First-principles data

Within r²SCAN+U, TlSr4Fe2O9 [Fmm2] is found to have a states at the Fermi level per eV per atom of its element (Tl 6s) of 0.016, a states at the Fermi level per eV per atom of its element (Tl 6p) of 0.012, a states at the Fermi level per eV per atom of its element (Sr 4d) of 0.005, a states at the Fermi level per eV per atom of its element (Fe 3d) of 0.18 and a states at the Fermi level per eV per atom of its element (O 2p) of 0.14. SrNi4Ga8 [I4/mmm] was studied in r2SCAN, where its states at the Fermi level per eV per atom of its element (Sr 4d) equals 0.33, its states at the Fermi level per eV per atom of its element (Ni 3d) equals 0.50, its states at the Fermi level per eV per atom of its element (Ga 4s) equals 0.043 and its states at the Fermi level per eV per atom of its element (Ga 4p) equals 0.17.